Computed values

o-HfO2 [Pca2_1, #29], defect pair of N incorporated on the O sublattice and Ti incorporated on the Hf sublattice (N_O–Ti_Hf), charge 0, spin 1/2, on the O site with 3 Hf at a mean 2.10 Å, about C1 symmetry, nucleus: O with 2 Hf at 2.04 to 2.14 Å and 1 Ti at 2.07 Å, 2.61 Å from the atom with the most spin | r2SCAN on HSE06 geometries (remark: this charge is never the stable one; the electron may be partly the host's own) | quadrupole coupling eQVzz/h of ¹⁷O: 1.63 MHz | net spin on the atom (in its Voronoi cell): 0.041 electrons
monoclinic ZrO2 [P2_1/c, #14], Pd incorporated on the Zr sublattice (Pd_Zr), charge +2, spin 1, about C1 symmetry, nucleus: O with 3 Zr at 2.06 to 2.14 Å, 4.75 Å from the atom with the most spin | HSE06 (remark: a lower, rearranged state exists; the sign means little, as η is near 1) | quadrupole coupling eQVzz/h of ¹⁷O: -0.54 MHz | field-gradient asymmetry η: 0.96
corundum (Al2O3), defect pair of Hf incorporated on the Al sublattice and N incorporated on the O sublattice (Hf_Al–N_O), charge +1, spin 1/2, about C1 symmetry, nucleus: O with 4 Al at 1.85 to 2.02 Å, 2.62 Å from the atom with the most spin | r2SCAN on HSE06 geometries | quadrupole coupling eQVzz/h of ¹⁷O: 2.18 MHz | net spin on the atom (in its Voronoi cell): 0.049 electrons